[r2SCAN] AlLu2Si2 (space group Immm, #71): net spin moment = 0.00 μB/atom
[r2SCAN] Bi4BaSb3 (space group Pm-3m, #221): cell volume per atom = 35.6 Å³/atom
[r2SCAN] MgPbF4 (space group Cmc21, #36): net spin moment = 0.00 μB/atom
[r2SCAN+rVV10] Pt3Ba2KSb3 (space group P63/mcm, #193): net spin moment = 0.00 μB/atom